At the DD-r²SCANH level, ordered Na0.5Li0.5N3 (C2/m) shows an excess of the least direct gap over the band gap by DD-r2SCANH of 0.27 eV. At the DD-r²SCANH with spin-orbit coupling level, Li2AuPS4 (C2) shows an excess of the least direct gap over the band gap by DD-r2SCANH of 0.43 eV. According to DD-r²SCANH with spin-orbit coupling, PbBeGeO4 (R3) has an excess of the least direct gap over the band gap by DD-r2SCANH of 0.02 eV. According to DD-r²SCANH with spin-orbit coupling, TlAlO2 (R32) has an excess of the least direct gap over the band gap by DD-r2SCANH of 0.33 eV.